DFT-r2SCAN gives a 2D sheet of MoSTe a conduction-band effective mass of 0.61 m₀.

DFT-PBE gives SnCSi2O8 (Pmmm) a conduction-band effective mass of 0.26 m₀.

DFT-PBEsol gives MgCd3ZnTe5 (Cm) (-1% biaxial strain in the (001) plane) a conduction-band effective mass of 0.09 m₀.

optB88-vdW gives hexagonal Al2SeS (P-6m2) a conduction-band effective mass of 0.50 m₀.